Computed values

Calculations on PbSn2Cs3Br9 in P-3m1 with MACE-MPA-0 (machine-learned potential) yield a formation energy of -1.41 eV/atom. Calculations on PtLi in P-6m2 with DFT (PBEsol) (remark: doubtful: it includes the strain energy of another functional's geometry) yield a formation energy of -0.54 eV/atom. With SevenNet-0 (machine-learned potential), we obtain for HfSnGe2Si4O16 in C2 a formation energy of -2.41 eV/atom. Calculations on a 2D sheet of ordered SnS0.5Se0.5 in Pmc2_1 (1L nanosheet) with DFT (PBE) (remark: doubtful: it includes the strain energy of another functional's geometry) yield a formation energy of -0.37 eV/atom. With PBE+D3(BJ), we obtain for ordered WS1.75Te0.25 in Cm a formation energy of -0.82 eV/atom. With DFT (LDA), we obtain for HfSnS3 in Pnma a formation energy of -1.25 eV/atom. With DFT (PBE), we obtain for Sn4Ge3C in P-43m a formation energy of 0.35 eV/atom. Calculations on Si3GeSn2 in Imm2 with DFT (PBEsol) yield a formation energy of 0.12 eV/atom. Calculations on tetragonal WCaO4 with DFT (PBEsol) yield a formation energy of -2.70 eV/atom. As measured, WCaO4 (I41/a) has a formation enthalpy of -1623 kJ/mol (298 K). With SevenNet-l3i5+D3(BJ) (machine-learned potential), we obtain for Hf2In2O7 in C2/m a formation energy of -2.56 eV/atom. With LAK, we obtain for AlSb in F-43m a formation energy of -0.25 eV/atom. Experiment gives it a formation enthalpy of -50.2 kJ/mol, or -0.26 eV/atom (zincblende, 300 K). With PET-MAD-S 1.6 (machine-learned potential), we obtain for ZnCdHg2S3Se in Pmm2 a formation energy of -0.55 eV/atom. Calculations on GaInAl2Se4 in I222 with DFT (r2SCAN) yield a formation energy of -0.54 eV/atom. Calculations on Cd8S4Se3Te in Pm with r2SCAN+D4 yield a formation energy of -0.76 eV/atom. Calculations on Co2Ru in C2/m with DFT (r2SCAN) (remark: doubtful: it includes the strain energy of another functional's geometry) yield a formation energy of 0.16 eV/atom. Calculations on ordered ZnS0.75Se0.25 in Amm2 with DFT (r2SCAN) (remark: doubtful: it includes the strain energy of another functional's geometry) yield a formation energy of -0.96 eV/atom.